Simulation summary

(ethylcyclopentadienyl)(pyrrolyl)ruthenium adsorbed on a full inhibitor layer of bis(dimethylamino)dimethylsilane (bound by SiMe2(NMe2)2 + H* → SiC4H12N* + C2H7N; 0.7 per nm²) on methylated amorphous SiO2 (a model of SiOCH), with 2.8 Si-CH3 and 1.4 OH per nm² (1.45 nm² cell) was studied in r²SCAN+rVV10 (remark: one patch of a glass that a learned potential made; the slab may have a lower form), where its shortest distance from the molecule's H to the surface's O equals 2.33 Å, its height of the precursor's Ru above the undisturbed layer's top heavy atom equals 0.2 Å and its net Bader charge of the adsorbed molecule equals 0.00 e.